Simulation summary

We ran PBEsol on Zr on the Hf site in dihafnium sulfide [P-3m1, No. 164] (site fraction 1/18) and found that its near-Fermi-level density of states (DOS, window half-width ≈ 0.4 eV) is 0.346 states/eV per atom.
When the (110) surface of Cs2Ga2As2O [C2/m, No. 12] (11.4 Å slab) is calculated with HISS+SOC, the calculated band gap is 2.2 eV.
We ran r2SCAN on Al on the In site (next to 8 In, 2 La and 2 Y) in LaYIn6 [P4/mmm, No. 123] (site fraction 1/24) and found that its substitution energy E_sub is 0.4 eV.
We ran HSE06 on Fr3HBr2 [P-3m1, No. 164] and found that its effective mass of electrons is 0.43 m_0.
When Al on the Mg site in dimagnesium tricarbide [C2/m, No. 12] (site fraction 1/24) is calculated with HSE06, the calculated largest Eg near the Fermi energy is 1.855 eV and the calculated gap between the highest occupied and lowest unoccupied levels is 0.000 eV.
We ran HISS on the (11-20) surface of Hf3ZrC2Sn2 [P3m1, No. 156] (8.3 Å slab) and found that its calculated band gap is 0.0 eV.
We ran LDA on Y4SnSiS2 [I-4m2, No. 119] and found that its near-Fermi-level density of states (DOS, window half-width ≈ 0.4 eV) is 0.291 states/eV per atom.
When Sb on the Ge site (next to 2 Ge and 2 Sn) in Sn3Ge5 [P-4m2, No. 115] (site fraction 1/20) is calculated with LDA, the near-Fermi-level density of states (DOS, window half-width ≈ 0.4 eV) is 0.133 states/eV per atom.
We ran N12 on the (11-20) surface of CdAlSbS [R3m, No. 160] (4.3 Å slab) (remark: doubtful: it includes the strain energy of another functional's geometry) and found that its surface energy is 0.3 J/m2.
We ran r²SCAN+D4+SOC on the (101) surface of CuGa2Te4 [I-42m, No. 121] (10.3 Å slab) and found that its near-Fermi-level density of states (DOS, window half-width ≈ 0.2 eV) is 0.584 states/eV per atom.
When a neutral In-on-Pd antisite defect (14-fold site) in CaPd4In2Sn [R-3m, No. 166] (32-atom host supercell, chemical potentials taken from the elemental phases) is calculated with PBEsol (remark: doubtful), the formation enthalpy is 1.8 eV.
When Na on the Ba site in K2NiF4-type Ba2ZrO4 (site fraction 1/10) is calculated with r2SCAN (remark: doubtful), the total spin moment ms of the cell is 1 μ_B.
When a two-dimensional crystal of HfSnSSe3 is calculated with HSE06, the VBM depth below vacuum is 6.7 eV.
We ran MACE-MPA-0 (machine-learned potential) on Y8CuAu5Zn2 [I4/mmm] and found that its compression modulus is 74 GPa.
When the (100) surface of ScPt2Si2 [P4/nmm, No. 129] (7.7 Å slab) is calculated with HSE06 (remark: doubtful: it includes the strain energy of another functional's geometry), the surface energy is 1.7 J/m2.
We ran LDA on Nb on the Te site in Sc2MnTeO8 [Cmmm, No. 65] (site fraction 1/4) and found that its total spin moment ms of the cell is 11 μ_B and its maximum local spin moment is 2.579 μ_B.
We ran MACE-MPA-0 (machine-learned potential) on Ni2AgCuAl6 [P3m1] and found that its atomic volume is 15 Å³ per atom.
We ran r²SCAN+D3(BJ) on Bi2Sb2S3 [R-3m, No. 166] and found that its length of lattice vector a is 4.104 angstrom and its c-axis lattice parameter is 39.76 angstrom.
When the (100) surface of CdHg2SeTe2 [Imm2, No. 44] (6.8 Å slab) is calculated with r2SCAN, the surface energy is 0.2 J/m2.
We ran r²SCAN+rVV10 on a two-dimensional crystal of CdSn2O2Br2 [C2/m, No. 12] (1-layer) and found that its mean distance to the closest neighbouring atom is 2.340 angstrom, its z_max − z_min of the atomic positions is 3.986 angstrom, its length of lattice vector a is 3.708 angstrom and its b lattice parameter is 12.59 angstrom.
We ran r2SCAN on LaAg2O4 [I4_1/a, No. 88] and found that its length of lattice vector a is 6.089 angstrom and its c-axis lattice parameter is 10.41 angstrom.
When Te substituting for Se in Ag2HgSnS2Se2 [C2] (1 in 8) is calculated with r2SCAN, the substitution energy E_sub is 0.3 eV.
When a neutral S vacancy defect in Hg2SSe [I-42d, No. 122] (32-atom host supercell, chemical potentials taken from the elemental phases) is calculated with HSE06 (remark: doubtful: it includes the strain energy of another functional's geometry), the formation enthalpy is 2.3 eV.
When HfZr5In6 [Immm, No. 71] is calculated with HSE06, the near-Fermi-level density of states (DOS, window half-width ≈ 0.4 eV) is 0.496 states/eV per atom.